Within r2SCAN, BeCd3Se4 [P-43m] is found to have an E_form of -0.77 eV atom⁻¹. Within r2SCAN+rVV10, InRb2Te2 [P2_1/c] is found to have an E_form of -0.95 eV atom⁻¹. Within r2SCAN, InPtNd [P-62m] is found to have an E_form of -1.09 eV atom⁻¹. Within PBEsol, antiperovskite InEr3N is found to have an E_form of -1.12 eV atom⁻¹. Within r2SCAN, BaMg5As4 [P-3m1] is found to have an E_form of -0.95 eV atom⁻¹. BiTeSe3 [P21/m] was studied in r2SCAN+rVV10, where its E_form equals -0.10 eV atom⁻¹. Sc2AsSe [P6_3/mmc] was studied in r2SCAN, where its E_form equals -1.77 eV atom⁻¹. caesium aluminate (CsAlO2) [Fd-3m] was studied in r2SCAN0, where its E_form equals -2.81 eV atom⁻¹. t-tellurium was studied in r2SCAN+rVV10, where its E_form equals 0.00 eV atom⁻¹. Experiment gives Te (amorphous) a formation enthalpy of 2.7 kcal/mol (298 K, amorphous precipitate). rock-salt YS [Fm-3m] was studied in r2SCAN, where its E_form equals -2.26 eV atom⁻¹. MgCdTeSe [R3m] was studied in r2SCAN+rVV10, where its E_form equals -0.92 eV atom⁻¹. Within r2SCAN, Cr4GeS8 [F-43m] is found to have an E_form of -0.88 eV atom⁻¹. Within r2SCAN, La2B3C2 [Cmmm] is found to have an E_form of -0.46 eV atom⁻¹. shandite Pb2Ni3S2 was studied in r2SCAN, where its E_form equals -0.38 eV atom⁻¹. Within r2SCAN, MoTaTi [C2/m] is found to have an E_form of -0.13 eV atom⁻¹. Zr3YN4 [Pm-3m] was studied in r2SCAN, where its E_form equals -1.91 eV atom⁻¹. Zn2Ba3P4 [C2/m] was studied in r2SCAN+rVV10, where its E_form equals -1.03 eV atom⁻¹. Ni3Ca [R-3m] was studied in revTPSS, where its E_form equals -0.07 eV atom⁻¹. Re2N [P6_3/mmc] was studied in rev-vdW-DF2, where its E_form equals -0.09 eV atom⁻¹. When Re2N (phase not stated) is measured, the formation enthalpy is 4.1 kJ/mol (298 K). Within r2SCAN+U, CrTiO8S [P1] is found to have an E_form of -1.98 eV atom⁻¹. ordered Sn0.5Ge0.5Se [R3m] was studied in vdW-DF-cx, where its E_form equals -0.34 eV atom⁻¹. calcium carbodiimide (CaCN2) [R-3m] was studied in r2SCAN, where its E_form equals -1.02 eV atom⁻¹. As measured, it has a formation enthalpy of -83.8 kcal/mol (298 K). ordered AsTe0.5Se2.5 [Cmcm] was studied in r2SCAN+D4, where its E_form equals 0.05 eV atom⁻¹. rubidium difluorophosphate (RbPO2F2) [Pnma] was studied in PBEsol, where its E_form equals -2.55 eV atom⁻¹.